First-principles data

vdW-DF gives willemite-II Si3N4 (I-43d) an incompressibility of 234 GPa. Measurements on Si3N4 (β, P63/m) find a bulk modulus of 236 GPa.
MACE-MPA-0 (machine-learned potential) gives VTiMoNbO8 (Cm) an incompressibility of 144 GPa.
PET-MAD-S 1.6 (machine-learned potential) gives TaSi5C6 (P3m1) an incompressibility of 206 GPa.
MEAM (force field) gives CoFeMn (Fmm2) an incompressibility of 175 GPa.
GGA-PBE predicts that ZnSiN2 (R3m) has an incompressibility of 168 GPa.
SevenNet-0 (machine-learned potential) gives Li3LaPBi (P3m1) an incompressibility of 48 GPa.
PET-OMat-S (machine-learned potential) predicts that VNb4N5 (C2/m) (remark: not the ground state) has an incompressibility of 268 GPa.
GFN1-xTB (tight binding) predicts that W4Se7Te (Cm) has an incompressibility of 61 GPa.
AM05 gives Mo (Im-3m) an incompressibility of 288 GPa. As measured, it has a bulk modulus of 271 GPa.
PBE+D3(BJ) predicts that ZrHf2Se3Te3 (P3m1) has an incompressibility of 31 GPa.
GGA-PBEsol predicts that HgCdMgSe3 (P3m1) has an incompressibility of 50 GPa.
PET-OMAD-S (machine-learned potential) gives PbMgPt (Imma) an incompressibility of 74 GPa.
PET-MAD-S 1.6 (machine-learned potential) predicts that WTa2HfC4 (R3m) has an incompressibility of 262 GPa.
GGA-PBEsol gives Pb3SSe2 (Immm) an incompressibility of 56 GPa.
GGA-PBEsol gives TiSiC2 (P3m1) an incompressibility of 180 GPa.
MACE-MPA-0 (machine-learned potential) predicts that Al2NiRh (P4/mmm) has an incompressibility of 182 GPa.
MEAM (force field) predicts that Mn3Fe5 (Cmm2) has an incompressibility of 160 GPa.
PET-OMat-S (machine-learned potential) gives Al2Pt4NbTi (P4/mmm) an incompressibility of 189 GPa.
GFN1-xTB (tight binding) predicts that GaIn6P7 (R3m) has an incompressibility of 69 GPa.
GGA-PBEsol predicts that Ti2SrBaO6 (Fm-3m) has an incompressibility of 182 GPa.
DFT-LDA gives Si5C3 (P-43m) an incompressibility of 172 GPa.
GGA-PBEsol gives BaTaS3 (P63/mmc) an incompressibility of 57 GPa.
rigid-ion Morse (force field) predicts that cubic perovskite SnSrO3 has an incompressibility of 155 GPa.
GFN1-xTB (tight binding) gives SnTi2WS8 (C2/m) an incompressibility of 32 GPa.
MACE-MPA-0 (machine-learned potential) predicts that MoNbCN (P3m1) has an incompressibility of 330 GPa.
PET-OMat-S (machine-learned potential) gives Sn3Ni2Co4Fe3 (P-3m1) an incompressibility of 148 GPa.
MACE-MPA-0 (machine-learned potential) predicts that NiSiN2 (P3m1) has an incompressibility of 147 GPa.
MACE-MPA-0 (machine-learned potential) gives PbGe3Se3Te (P4/mmm) an incompressibility of 51 GPa.
MACE-MPA-0 (machine-learned potential) predicts that wolframite-type TaGaO4 (P2/c) has an incompressibility of 185 GPa.
PET-OMAD-S+D3(BJ) (machine-learned potential) predicts that Cd3Mg2SeTe4 (R3m) has an incompressibility of 44 GPa.
PET-OMat-S (machine-learned potential) gives Ni3PtIr3Fe (P-4m2) an incompressibility of 205 GPa.
PET-OMat-S (machine-learned potential) gives CdCu3O4 (P3m1) an incompressibility of 116 GPa.